DFT-r2SCAN run on HgCd2AuO4 (space group C2/m, #12) finished: density of states at the Fermi level with spin-orbit coupling = 0.30 per eV per atom
DFT-r2SCAN run on CaPt3O4 (space group Pm-3n, #223) finished: mean Bader effective charge Q_B of Ca = 1.60 e, mean Bader effective charge Q_B of Pt = 0.82 e, mean Bader effective charge Q_B of O = -1.01 e
r²SCAN+rVV10 run on ordered ThSb0.8As0.2 (space group R-3m, #166) finished: density of states at the Fermi level = 0.71 per eV per atom
DFT-r2SCAN run on Ni3PdPt (space group C2/m) finished: ρ × λ (worst axis) = 13.3 ×10⁻¹⁶ Ω m², charge-current spin polarization P_j = 49 %
DFT-HSE06 run on Li4RaP2 (space group R-3m, #166) finished: computed E_g = 1.3 eV
DFT-r2SCAN run on Mg3NiPd12 (space group P4/mmm, #123) finished: V_zz(Ni) = 6.23 ×10²¹ V/m², asymmetry parameter of the electric field gradient at Ni = 0.00, modulus of the nickel nuclear quadrupole coupling e²Qq/h = 24.4 MHz, maximum nickel nuclear quadrupole resonance (NQR) frequency = 12.2 MHz
DFT-r2SCAN run on Mo2C (space group P-3m1, #164) finished: wavelength of the dip in reflectivity = 490 nm, reflectivity at the bottom of the spectral dip = 50 %
r²SCAN+U run on CoRuF5 (space group C2/c) finished: V/N = 13 Å³/atom
r²SCAN+rVV10 run on La6AsP2S3 (space group C2/m, #12) finished: V/N = 27 Å³/atom
r²SCAN+rVV10 run on C28H22Ag2Cl2O8 (space group P-1, #2) finished: number of 2p electrons per oxygen atom in filled states = 4.7, occupied O 2p band center relative to the valence band maximum = -4.49 eV, number of 3p electrons per chlorine atom in filled states = 1.4, occupied Cl 3p band center relative to the valence band maximum = -9.06 eV
r²SCAN+rVV10 run on C17H16INO2 (space group P2_1, #4) finished: number of 2p electrons per nitrogen atom in filled states = 3.7, occupied N 2p band center relative to the valence band maximum = -5.84 eV, number of 5p electrons per iodine atom in filled states = 5.0, occupied I 5p band center relative to the valence band maximum = -1.66 eV
DFT-r2SCAN run on Eu2Au3Al4Si2 (space group Cmmm, #65) finished: Eu-site μ_spin magnitude (incl. SOC) = 6.72 Bohr magnetons
DFT-r2SCAN run on Ba2Ga2Al3 (space group C2/m) finished: unscreened Drude plasma energy = 3.11 eV, minimum principal-axis bare plasma energy ħω_p,min = 1.97 eV, ħω of the lowest plasmon = 10.75 eV, percentage of solar radiation absorbed by an opaque slab = 49 %, visible light transmittance of a 10 nm film = 24 %, width of the hyperbolic frequency range = 0.00 eV
r²SCAN+rVV10 run on ordered NbSe1.5S0.5 (space group P3m1, #156) finished: mean Bader basin volume V_Bader of Nb = 13.6 Å^3, mean Bader basin volume V_Bader of Se = 26.2 Å^3, mean Bader basin volume V_Bader of S = 23.9 Å^3
DFT-r2SCAN run on CoRh2Pd (space group R3m, #160) finished: nearest-neighbour Co–Rh distance = 2.54 Å, minimum Pd–Pd interatomic distance = 2.68 Å
DFT-r2SCAN run on Y4Rh2Zn (space group P4/mmm, #123) finished: formation energy from the elements = -0.6 eV atom⁻¹
DFT-r2SCAN run on HfCrMn (space group Pm, #6) finished: V/N = 16 Å³/atom
DFT-r2SCAN run on HfNiGe (space group Pnma, #62) finished: ε″ (interband, 0.5 eV) = 22, ε″ (interband, 0.75 eV) = 36, ε″ (interband, 1 eV) = 38, ε″ (interband, 1.25 eV) = 34, ε″ (interband, 1.5 eV) = 26, ε″ (interband, 2 eV) = 21
DFT-r2SCAN run on Mg3MnN3 (space group P6_3/mmc, #194) finished: mean Bader effective charge Q_B of Mg = 1.69 e, mean Bader effective charge Q_B of Mn = 0.72 e, mean Bader effective charge Q_B of N = -1.93 e
DFT-r2SCAN run on Zr2O(AsO4)2 (space group C2/m, #12) finished: mean Bader basin volume V_Bader of Zr = 10.2 Å^3, mean Bader basin volume V_Bader of As = 7.7 Å^3, mean Bader basin volume V_Bader of O = 16.5 Å^3
DFT-r2SCAN run on CaMn6P4 (space group P-6m2) finished: ε″ (interband, 3 eV) = 12, ε″ (interband, 5 eV) = 8.1
r²SCAN+rVV10 run on SbTeI (space group C2/m, #12), 121Sb Mössbauer spectrum finished: chemical isomer shift of antimony with respect to InSb = -5.92 mm/s, electric quadrupole interaction parameter eQV_zz for antimony = 6.88 mm/s, V_zz(Sb) = -15.7 ×10²¹ V/m², asymmetry parameter of the electric field gradient at Sb = 0.11
DFT-r2SCAN run on MnCoNi2 (space group P4/mmm) finished: ε″ (interband, 0.5 eV) = 18, ε″ (interband, 0.75 eV) = 22, ε″ (interband, 1 eV) = 23, ε″ (interband, 1.25 eV) = 24, ε″ (interband, 1.5 eV) = 21, ε″ (interband, 2 eV) = 19
DFT-r2SCAN run on MgHfRh2Ga2 (space group P-3m1, #164) finished: density of states at the Fermi level with spin-orbit coupling = 0.53 per eV per atom
DFT-r2SCAN run on BaCa(HPO4)2 (space group P21/c) finished: nearest-neighbour H–O distance = 1.02 Å, nearest-neighbour P–O distance = 1.52 Å, nearest-neighbour Ca–O distance = 2.35 Å, nearest-neighbour Ba–O distance = 2.68 Å
r²SCAN+U run on KNpTaO6 (space group Imma, #74) finished: number of 3p electrons per potassium atom in filled states = 6.0, occupied K 3p band center relative to the valence band maximum = -12.45 eV, number of 6d electrons per neptunium atom in filled states = 1.6, occupied Np 6d band center relative to the valence band maximum = -3.27 eV, number of 5f electrons per neptunium atom in filled states = 3.5, occupied Np 5f band center relative to the valence band maximum = -1.48 eV
r²SCAN shifted to the HSE06 gap run on Cs2Te2O5 (space group Pbca, #61) finished: n_∞ = 1.89, electronic part of the relative permittivity (ε_el) = 3.58, index of refraction n for 589 nm light = 1.95, long-wavelength Δn = 0.082, Δn at 589 nm = 0.108, Abbe number V_d = 20
DFT-r2SCAN run on ordered In0.5Al0.5F2 (space group I4/mcm, #140) finished: modulus of the aluminum nuclear quadrupole coupling e²Qq/h = 7.38 MHz, maximum aluminum nuclear quadrupole resonance (NQR) frequency = 2.21 MHz
DFT-r2SCAN run on Ta4AlC3 (space group P6_3/mmc, #194) finished: wavelength of the dip in reflectivity = 410 nm, reflectivity at the bottom of the spectral dip = 50 %
DFT-r2SCAN run on CaPdAl5 (space group P4/mmm) finished: real relative permittivity (n² − k²) at 633 nm = -3.0, ε_2 at 633 nm = 33
DFT-r2SCAN run on Ba2Pd4AuGe3 (space group P-4m2, #115) finished: formation energy from the elements = -0.6 eV atom⁻¹
r²SCAN+rVV10 run on La6PtAs2Se3 (space group C2/m, #12) finished: density of states at the Fermi level with spin-orbit coupling = 0.58 per eV per atom